First-principles data

Ta4AlS8 (space group F-43m) / vdW-DF3-opt1 / density of states within about 0.4 eV of the Fermi level: 0.436 states/eV per atom
Mg4Ni5Sn6 (space group Cm), neutral vacancy on the Mg sublattice (site 4 of 4), supercell size: 45 atoms / DFT (PBEsol) / density of states within about 0.4 eV of the Fermi level: 0.494 states/eV per atom